{"compound": "OH-terminated m-HfO₂(-111) (terminal OH: 2.3 nm⁻², bridging OH: 2.3 nm⁻²)", "system": "F atom (bonded to Ti; accepting an H bond from O; one of 2 alike) of intact adsorbed TiF4, surface coverage 0.76 nm⁻²", "method": "r²SCAN on r²SCAN+rVV10 geometries", "ground-state QTAIM charge of F [e]": -0.66, "Bader atomic charge q(F) in the core-hole final state, hole charge counted [e]": 0.03, "gain in QTAIM electron population of the adsorbate due to the core hole (exaggerates the charge transfer)": 0.29, "range of initial-state F 1s core-level shifts among like atoms (max − min) [eV]": 0.07}
{"compound": "cubic CaF₂", "space_group": "Fm-3m", "system": "Y-F pair (Y_Ca–Fᵢ), charge 0, atom: F with 1 Y at 2.37 Å, 8 F at 2.41 to 2.57 Å and 5 Ca at 2.64 to 2.82 Å, part of the defect", "method": "DFT-r2SCAN", "F Bader charge q (ground state) [e]": -0.83, "Δq_Bader(F) relative to the pristine bulk [e]": 0.02}